Calculated properties

zinc blende gallium phosphide, Ru substituting for Ga (Ru_Ga), spin state with total moment 0 μB for defect charge +1 and 1 μB for defect charge 0 | r2SCAN (remark: this method missed its lab check) | E(+/0) - E_VBM 0.67 eV | E_CBM - E(+/0) 1.18 eV
Ru adatom on a freestanding 2H-MoSe2 monolayer | HSE06 (remark: the same atoms are lower as another defect; not checked against measurements) | binding energy of the free neutral atom to the sheet (positive if bound) 1.60 eV
a-In–Ga–Zn–O with cation ratio In:Ga:Zn = 1:2:1, In atom (neighbours O at 2.08, 2.14, 2.26 and 2.32 Å; H at 2.01 Å; nearest metal Ga at 2.96 Å; 2.01 Å from the defect) at an O vacancy holding one H (charge 0; as H on metal; the missing O was bonded to 1 In, 1 Ga and 1 Zn; nearest metals Ga at 1.8 Å, In at 2.1 Å, Zn at 2.5 Å, Ga at 2.9 Å and Zn at 3.1 Å) | HSE06 on r2SCAN geometries (remark: not checked against measurements; a learned potential made the glass; it may ionize in a larger cell; this method's Ga and In couplings were 30 to 70% too small in two measured radicals; the isotropic part lacks core polarization; this form is never the stable one in HSE06) | isotropic part of the ¹¹⁵In hyperfine tensor 2357 MHz | smallest-magnitude principal value of the ¹¹⁵In hyperfine tensor 2304 MHz | principal value of A(¹¹⁵In) with the second-largest magnitude 2307 MHz | largest-magnitude principal value of the ¹¹⁵In hyperfine tensor 2459 MHz
Mg-doped, O-deficient tetragonal ZrO2 (P42/nmc) with Mg on 3.12% of cation sites and compensating vacancies on 1.56% of O sites, in-plane lattice fixed to the polar phase's (001) plane at -3% biaxial strain, most stable orientation of this phase, one Zr31MgO63 special quasirandom structure | LDA (remark: the same calculation in r2SCAN+rVV10 missed its lab check) | relative energy (polar Pca2_1 film = 0) -40.0 meV per formula unit